Q: What does GGA-PBEsol give for PtAgCuZn in No. 25?
A: The density of states within about 0.2 eV of the Fermi energy is 0.297 states/eV per atom, the average electron speed at the Fermi level is 8.515 10⁵ m/s, the Hill shear modulus is 37.32 GPa, the VRH-averaged elastic modulus E is 104.0 GPa, the polycrystalline Poisson's ratio ν (Hill average) is 0.393 and the vL (polycrystal) is 4.093 km/s.

Task: estimate the r²SCAN result for Cu2As in P4/nmm.
Answer: density of states within about 0.2 eV of the Fermi energy 0.318 states/eV per atom

Task: estimate the GGA-PBEsol result for the (001) surface plane of orthorhombic Ti3Sn (t_film = 9.4 Å).
Answer: density of states within about 0.2 eV of the Fermi energy 1.373 states/eV per atom

Task: estimate the WC result for the (0001) surface of ZnAg3 in P63/mmc (6.9 Å film) (remark: doubtful).
Answer: density of states within about 0.2 eV of the Fermi energy 0.287 states/eV per atom

Q: What does GGA-PBEsol give for the (110) surface plane of face-centered cubic Au (t_film = 13.2 Å)?
A: The density of states within about 0.2 eV of the Fermi energy is 0.323 states/eV per atom.

Q: What does GGA-PBEsol give for the (010) surface plane of RhCo2 in No. 71 (t_film = 7.2 Å)?
A: The density of states within about 0.2 eV of the Fermi energy is 1.472 states/eV per atom, the spin polarization near the Fermi level is -50.67 % and the highest spin moment of any atom is 1.916 Bohr magnetons.

Task: estimate the GGA-PBEsol result for the (010) surface plane of LuZr in No. 8 (t_film = 4.9 Å).
Answer: density of states within about 0.2 eV of the Fermi energy 1.576 states/eV per atom

Task: estimate the PW91 result for TaNbC2 in No. 187.
Answer: density of states within about 0.2 eV of the Fermi energy 0.807 states/eV per atom and average electron speed at the Fermi level 3.590 10⁵ m/s

Task: estimate the GGA-PBEsol result for the (001) surface plane of TaAg in No. 129 (t_film = 18.1 Å).
Answer: density of states within about 0.2 eV of the Fermi energy 1.060 states/eV per atom

Q: What does DFT-LDA give for the (110) surface plane of zinc-blende GaBi (t_film = 11.2 Å) (remark: doubtful)?
A: The density of states within about 0.2 eV of the Fermi energy is 0.050 states/eV per atom.

Task: estimate the GGA-PBE result for the (10-10) surface plane of NiAl in No. 166 (t_film = 7.1 Å).
Answer: density of states within about 0.2 eV of the Fermi energy 0.550 states/eV per atom

Q: What does GGA-PBE give for a (10-10) film of Nb2C (around 8 angstroms thick, outermost niobium swapped out for titanium)?
A: The density of states within about 0.2 eV of the Fermi energy is 0.879 states/eV per atom, the spin polarization near the Fermi level is 26.91 % and the highest spin moment of any atom is 0.387 Bohr magnetons.

Task: estimate the r²SCAN result for SrMn2P2 in No. 164.
Answer: density of states within about 0.2 eV of the Fermi energy 0.588 states/eV per atom, spin polarization near the Fermi level -7.39 % and highest spin moment of any atom 2.579 Bohr magnetons

Task: estimate the GGA-PBE result for the (110) surface plane of TiNbGe4 in No. 22 (t_film = 4.3 Å).
Answer: density of states within about 0.2 eV of the Fermi energy 0.541 states/eV per atom

Task: estimate the PBE+rVV10L result for δ-WN in No. 187.
Answer: density of states within about 0.2 eV of the Fermi energy 0.502 states/eV per atom and average electron speed at the Fermi level 7.191 10⁵ m/s

Task: estimate the GGA-PBEsol result for the (100) surface plane of TaWO4 in No. 65 (t_film = 10.5 Å) (remark: doubtful).
Answer: density of states within about 0.2 eV of the Fermi energy 0.459 states/eV per atom

Task: estimate the DFT-LDA result for LaFeSi in No. 129.
Answer: density of states within about 0.2 eV of the Fermi energy 0.896 states/eV per atom

Task: estimate the GGA-PBE result for the (11-20) surface plane of Si3C in No. 160 (t_film = 5.1 Å).
Answer: density of states within about 0.2 eV of the Fermi energy 0.384 states/eV per atom

Task: estimate the GGA-PBEsol result for the (001) surface plane of C54 TiGe2 in No. 70 (t_film = 4.4 Å).
Answer: density of states within about 0.2 eV of the Fermi energy 0.591 states/eV per atom

Task: estimate the GGA-PBE result for the (001) surface plane of HfTiSi4 in No. 12 (t_film = 14.5 Å).
Answer: density of states within about 0.2 eV of the Fermi energy 0.242 states/eV per atom

Task: estimate the r²SCAN+rVV10 result for the (100) surface plane of Zr2Au in No. 139 (t_film = 5.0 Å).
Answer: density of states within about 0.2 eV of the Fermi energy 1.350 states/eV per atom

Task: estimate the PW91 result for the (100) surface of LaNi2Ge2 in I4/mmm (4.2 Å film).
Answer: density of states within about 0.2 eV of the Fermi energy 0.889 states/eV per atom

Q: What does GGA-PBEsol give for the (001) surface plane of Ti4VN5 in No. 71 (t_film = 22.2 Å)?
A: The density of states within about 0.2 eV of the Fermi energy is 0.485 states/eV per atom.

Q: What does GGA-PBEsol give for the (101) surface plane of ZnIn2 in No. 140 (t_film = 10.5 Å)?
A: The density of states within about 0.2 eV of the Fermi energy is 0.447 states/eV per atom.

Q: What does r²SCAN give for the (10-10) surface plane of LiAuSn2 in No. 164 (t_film = 7.5 Å)?
A: The density of states within about 0.2 eV of the Fermi energy is 0.330 states/eV per atom.

Task: estimate the PW91 result for the (110) surface plane of Nb3W in No. 225 (t_film = 9.2 Å).
Answer: density of states within about 0.2 eV of the Fermi energy 1.071 states/eV per atom

Task: estimate the GGA-PBE result for a (010) film of Pt2GeSi (approximately 12 Å thick, indexed in the ordered unit cell, with Pb on the outermost Ge sites).
Answer: density of states within about 0.2 eV of the Fermi energy 0.397 states/eV per atom

Q: What does GGA-PBE give for the (0001) surface plane of hcp Pd in No. 194 (t_film = 13.9 Å)?
A: The density of states within about 0.2 eV of the Fermi energy is 2.401 states/eV per atom.

Q: What does DFT-LDA give for the (100) surface plane of rutile VO2 (t_film = 6.8 Å)?
A: The density of states within about 0.2 eV of the Fermi energy is 0.851 states/eV per atom.

Task: estimate the GGA-PBE result for the (0001) surface plane of hcp Cd (t_film = 13.2 Å) (remark: doubtful: the k-mesh, or the interpolation on it, may be too coarse).
Answer: density of states within about 0.2 eV of the Fermi energy 0.296 states/eV per atom

Q: What does GGA-PBE give for the (001) surface plane of rock-salt TaC in No. 225 (t_film = 6.7 Å)?
A: The density of states within about 0.2 eV of the Fermi energy is 0.325 states/eV per atom.

Q: What does GGA-PBEsol give for the (001) surface plane of FeCo2 in No. 63 (t_film = 4.1 Å)?
A: The density of states within about 0.2 eV of the Fermi energy is 1.145 states/eV per atom, the spin polarization near the Fermi level is -67.79 % and the highest spin moment of any atom is 2.686 Bohr magnetons.